Simulation summary

Task: estimate the HSE06 result for In₄SOTe₄ (space group Imm2).
Answer: calculated band gap 1.3 eV

Q: What does LDA (VWN) give for Rb₂PoI₆ (space group I4/m)?
A: The calculated band gap is 1.7 eV.

Task: estimate the HISS result for Sr2ScAlO6 (space group Fm-3m).
Answer: calculated band gap 0.0 eV

Q: What does HSE06 give for Ba2CuZnGa2 (space group P-6m2)?
A: The calculated band gap is 0.0 eV.

Task: estimate the BEEF-vdW result for LaYH₄ (space group P4/mmm) (m/n superlattice, m = 1, n = 1).
Answer: calculated band gap 0.0 eV

Q: What does HSE06 give for Pb₃GeSe₄ (space group P4/mmm)?
A: The calculated band gap is 0.5 eV.

Task: estimate the DD-RSH-CAM result for LiHg₂AlSe₄ (space group I4̄).
Answer: calculated band gap 2.2 eV

Q: What does BLYP give for Sc5GaN6 (space group P2/m)?
A: The calculated band gap is 0.4 eV.